Ca₂PdPt₂ intermetallic in Immm, orthorhombic
functional: DFT-r2SCAN
Im ε_inter at ħω = 0.5 eV: 60
Im ε_inter at ħω = 0.75 eV: 33
Im ε_inter at ħω = 1 eV: 27
Im ε_inter at ħω = 1.25 eV: 17
Im ε_inter at ħω = 1.5 eV: 13
Im ε_inter at ħω = 2 eV: 9.1

Ba4BiSbO8 in Cmmm
functional: DFT-HSE06
calculated band-gap energy: 2.69 eV

SrMg₂Ni₉ intermetallic in R3̄m, rhombohedral
functional: DFT-r2SCAN
resistivity–mean free path product along the worst axis: 17.6 ×10⁻¹⁶ Ω m²
spin polarisation of the current: 29 %

ZrPd₁₅In₄ intermetallic in P4/mmm, tetragonal
functional: DFT-r2SCAN
formation energy from the elements: -0.56 eV/atom

thallium copper tin sulfide TlCuSn₂S₄ in Cmcm, orthorhombic
functional: DFT-r2SCAN
thallium 6s density of states at the Fermi energy per eV per thallium atom: 0.002
thallium 6p density of states at the Fermi energy per eV per thallium atom: 0.015
copper 3d density of states at the Fermi energy per eV per copper atom: 0.043
tin 5s density of states at the Fermi energy per eV per tin atom: 0.074
tin 5p density of states at the Fermi energy per eV per tin atom: 0.025
sulfur 3p density of states at the Fermi energy per eV per sulfur atom: 0.071

lanthanum iridium palladium telluride La₈Ir₃PdTe₄ in R3̄m, rhombohedral
functional: r²SCAN+rVV10
real part of the dielectric function at 633 nm: 11
imaginary part of the relative permittivity at 633 nm: 5.4

TiK₂Si₃O₉ in R3, rhombohedral
functional: DFT-r2SCAN
effective hole mass parallel to the ab plane: 7.8 m_0
c-axis hole mass m_h,c: 11 m_0

Na2Al2O(BO3)2 in P-31c
functional: DFT-r2SCAN
B quadrupolar coupling constant C_Q (absolute value): 2.62 MHz
highest ν_NQR(B): 1.31 MHz